Computed values

LuYTa₂O₈ in P2, #3, on the lattice of LaYTa2O8
functional: DD-RSH-CAM+SOC
computed band gap: 7.16 eV